Simulation summary

1. BaLa2WO7 (P21/c), at 300 K: r²SCAN lattice thermal conductivity along the a axis 2.2 W/(m K), lattice thermal conductivity along the b axis 2.4 W/(m K), LTC along the c-axis 2.2 W/(m K)
2. ScIn(AsO4)2 (I-4m2): r²SCAN c_V(298 K) 0.497 kJ/(kg K)
3. Ti5Te4 (I4/m), at 600 K: r²SCAN (remark: These force constants put the top of the spectrum at 262 cm⁻¹, where frozen waves give 276, so the fit is doubtful) median mean free path of heat-carrying phonons 14 nm, median group velocity of heat-carrying phonons 2.2 km s⁻¹, median relaxation time τ of the heat carriers 6.1 ps
4. Ba3TeO6 (P2_1/c): r²SCAN (remark: without LO-TO splitting) highest phonon wavenumber at q = 0 (without LO–TO splitting) 695 cm^-1